Calculated properties

Crystal  Space group  System  Method  Remark  Result
SnClI  Pnma, orthorhombic  uniaxially strained by -1% along [010]  r2SCAN+rVV10  -  energy relative to the unstrained cell 0.324 meV/atom; uniaxial stress, positive in tension -0.303 GPa
Sn2Te2Se  Cmc2_1, orthorhombic  -2.25% axial strain along [100] at fixed cross-section  PET-MAD-S 1.6 (machine-learned potential)  -  energy relative to the unstrained cell 3.160 meV/atom; uniaxial stress, positive in tension -1.430 GPa
Ti5Cu6Al  Immm, orthorhombic  biaxial ε∥ = -0.8%, (010) plane  EAM (force field)  doubtful: it relaxed to a cell whose proportions differ from the given one's by over 8%  energy relative to the unstrained cell 0.066 meV/atom; mean in-plane stress, positive in tension -0.091 GPa
Mn8Co10NiPd  I4/mmm, tetragonal  biaxial ε∥ = +1.2%, (001) plane  PET-OMat-S (machine-learned potential)  -  energy relative to the unstrained cell 2.275 meV/atom; mean in-plane stress, positive in tension 2.526 GPa
HgAsSb  P3m1  +1% biaxial strain in the (0001) plane  DFT-LDA  doubtful: it relaxed to a cell whose proportions differ from the given one's by over 8%  energy relative to the unstrained cell 1.412 meV/atom; mean in-plane stress, positive in tension 0.898 GPa
Rb3NbO4  I-42m, tetragonal  biaxial ε∥ = +4.5%, (100) plane  r2SCAN meta-GGA  -  energy relative to the unstrained cell 9.588 meV/atom; mean in-plane stress, positive in tension 1.428 GPa
theta-Al2O3  -  under +1.12% shear between [100] and [010]  rigid-ion Morse (force field)  -  energy relative to the unstrained cell 0.432 meV/atom; shear stress 1.383 GPa
In7NAs6  R3m, rhombohedral  biaxial ε∥ = +1.6%, (0001) plane  MACE-MPA-0 (machine-learned potential)  -  energy relative to the unstrained cell 4.625 meV/atom; mean in-plane stress, positive in tension 1.647 GPa
Ga2SeS  Cm, monoclinic  uniaxially strained by -1% along [100]  PET-OMat-S+D3(BJ) (machine-learned potential)  doubtful: it relaxed to a cell whose proportions differ from the given one's by over 8%  energy relative to the unstrained cell 0.440 meV/atom; uniaxial stress, positive in tension -0.609 GPa
InAl3P4  Amm2, orthorhombic  biaxial ε∥ = +1%, (100) plane  WC  -  energy relative to the unstrained cell 2.167 meV/atom; mean in-plane stress, positive in tension 1.561 GPa
Ga3In4As4Sb3  R3m, rhombohedral  biaxial ε∥ = +2%, (0001) plane  MACE-MPA-0 (machine-learned potential)  -  energy relative to the unstrained cell 7.263 meV/atom; mean in-plane stress, positive in tension 1.906 GPa
Mg3P2O8  Cmce  +2% biaxial strain in the (001) plane, other dimensions held  GGA-PBEsol  -  energy relative to the unstrained cell 5.996 meV/atom; mean in-plane stress, positive in tension 5.082 GPa
SrCu2O2  I4_1/amd, tetragonal  under biaxial strain of +1.5% in the (110) plane, other dimensions fixed  r2SCAN meta-GGA  -  energy relative to the unstrained cell 4.120 meV/atom; mean in-plane stress, positive in tension 3.191 GPa
TiNBr  R-3m, rhombohedral  biaxial ε∥ = -0.75%, (0001) plane  PET-OMat-S+D3(BJ) (machine-learned potential)  -  energy relative to the unstrained cell 1.228 meV/atom; mean in-plane stress, positive in tension -1.684 GPa
CsInBiH  P3m1, trigonal  biaxial ε∥ = +1%, (0001) plane  GGA-PBEsol  -  energy relative to the unstrained cell 0.943 meV/atom; mean in-plane stress, positive in tension 0.541 GPa
RhNi2Cu2Al5  P4mm  +1% biaxial strain in the (001) plane, other dimensions held  SevenNet-l3i5 (machine-learned potential)  -  energy relative to the unstrained cell 2.441 meV/atom; mean in-plane stress, positive in tension 2.967 GPa
Hf4Ti2SiGe3  Amm2, orthorhombic  uniaxially strained by +1.2% along [100]  MACE-MPA-0 (machine-learned potential)  -  energy relative to the unstrained cell 1.150 meV/atom; uniaxial stress, positive in tension 1.743 GPa
HfTiSnS6  R-3, rhombohedral  uniaxially strained by +0.75% along [11-20]  r2SCAN+D3(BJ)  -  energy relative to the unstrained cell 0.388 meV/atom; uniaxial stress, positive in tension 0.881 GPa
TiNb2TaC4  P2/m  +2.4% shear strain between [100] and [010]  MACE-MPA-0 (machine-learned potential)  -  energy relative to the unstrained cell 3.947 meV/atom; shear stress 4.770 GPa
Na2ThSb2  P-3m1, trigonal  under +1.5% shear between [1-100] and [11-20]  GGA-PBEsol  -  energy relative to the unstrained cell 0.494 meV/atom; shear stress 0.342 GPa
C2Cl2FNS  P2_12_12_1, orthorhombic  biaxial ε∥ = +3.6%, (001) plane  rVV10  -  energy relative to the unstrained cell 2.113 meV/atom; mean in-plane stress, positive in tension 0.428 GPa
Hf3Ni3Ge2Si  P-62m, hexagonal  biaxial ε∥ = +3.6%, (10-10) plane  SevenNet-0 (machine-learned potential)  -  energy relative to the unstrained cell 21.55 meV/atom; mean in-plane stress, positive in tension 6.357 GPa
HfRh4In2Si  P4/mmm, tetragonal  biaxial ε∥ = -1%, (001) plane  PET-OMat-S (machine-learned potential)  -  energy relative to the unstrained cell 2.041 meV/atom; mean in-plane stress, positive in tension -2.086 GPa
C22H14N2O2S  C2/c, monoclinic  biaxial ε∥ = +0.8%, (100) plane  rVV10  -  energy relative to the unstrained cell 0.119 meV/atom; mean in-plane stress, positive in tension 0.153 GPa
Mg2SnO4  C2/m, monoclinic  uniaxially strained by +0.75% along [100]  GGA-PBEsol  -  energy relative to the unstrained cell 0.269 meV/atom; uniaxial stress, positive in tension 1.220 GPa
SiC  P3m1, trigonal  biaxial ε∥ = -1%, (11-20) plane  MACE-MPA-0 (machine-learned potential)  -  energy relative to the unstrained cell 3.491 meV/atom; mean in-plane stress, positive in tension -5.384 GPa
HfZrSeO5  Pm, monoclinic  -1.5% axial strain along [010] at fixed cross-section  rev-vdW-DF2  -  energy relative to the unstrained cell 3.118 meV/atom; uniaxial stress, positive in tension -4.625 GPa
laitakarite (Bi4Se3)  -  uniaxially strained by +2.4% along [11-20]  GFN1-xTB (tight binding)  -  energy relative to the unstrained cell 2.428 meV/atom; uniaxial stress, positive in tension 1.194 GPa
Cu4In4Se7S  Imm2, orthorhombic  uniaxially strained by -2.4% along [010]  SG4  -  energy relative to the unstrained cell 2.837 meV/atom; uniaxial stress, positive in tension -1.573 GPa
Fe  Fm-3m, cubic  under +2.4% shear between [001] and [110]  MACE-MPA-0 (machine-learned potential)  -  energy relative to the unstrained cell 2.220 meV/atom; shear stress 2.868 GPa
Fe3PtPd2Ni2  Amm2, orthorhombic  biaxial ε∥ = -1%, (010) plane  PET-OMat-S (machine-learned potential)  -  energy relative to the unstrained cell 1.748 meV/atom; mean in-plane stress, positive in tension -2.182 GPa
Ru5Rh  C2/m, monoclinic  biaxial ε∥ = -1.2%, (001) plane  SevenNet-0 (machine-learned potential)  -  energy relative to the unstrained cell 2.422 meV/atom; mean in-plane stress, positive in tension -2.292 GPa